First-principles data

HISS predicts that H_i near the a-La2O3/a-SiO2 interface (5.3 Å into the amorphous La2O3 from interface 2, bonded to 1 O at charge +1, bonded to 3 La at charge -1) (remark: one site in one model; shallow levels aren't counted) has a most stable defect charge state with the Fermi energy at the amorphous La2O3 valence-band edge of 1 e and a stable defect charge for the Fermi level at the bottom of the conduction band of amorphous La2O3 of -1 e.
TASK predicts that H_i near the a-La2O3/a-HfO2 interface (5.2 Å into the amorphous HfO2 from interface 1, bonded to 1 O at charge +1, bonded to 3 Hf at charge -1) (remark: one site in one model; shallow levels aren't counted) has a most stable defect charge state with the Fermi energy at the amorphous La2O3 valence-band edge of 1 e and a stable defect charge for the Fermi level at the bottom of the conduction band of amorphous La2O3 of -1 e.